DFT results

crystal	system	theory	remark	N(E_F) in cation plane 1 [per eV per cation]	N(E_F) in cation plane 2 [per eV per cation]	N(E_F) in cation plane 3 [per eV per cation]	N(E_F) in cation plane 4 [per eV per cation]	N(E_F) in cation plane 5 [per eV per cation]	N(E_F) in cation plane 6 [per eV per cation]
tetragonal (P4mm) PbTiO₃(001) sandwiched between short-circuited Pd(001) electrodes	16 cation planes thick, ending in TiO2 below and PbO above, fcc Pd strained to fit the film, abrupt single-domain model, polarized toward the top interface, planes counted from the interface that the polarization points away from	r2SCAN+rVV10	not checked against measurements	0.055	0.0042	0.0012	0.00011	3e-05	4.2e-06